DFT results

BTe₃O₃F₁₅ (P6₃/m), -3% biaxial strain in the (0001) plane
functional: rVV10
elastic strain energy: 5.166 meV/atom
mean in-plane normal stress in the tension-positive convention: -2.173 GPa

In₂Ga₃AlAs₆ (C222), -1.5% biaxial strain in the (001) plane
functional: PBEsol
elastic strain energy: 3.555 meV/atom
mean in-plane normal stress in the tension-positive convention: -1.529 GPa